{"compound": "Cu", "space_group": "Fm-3m", "system": "randomly distributed B interstitials, c = 2.9/100 per lattice site", "method": "LDA on PBEsol geometries", "N(E_F) [states/(eV atom)]": 0.30}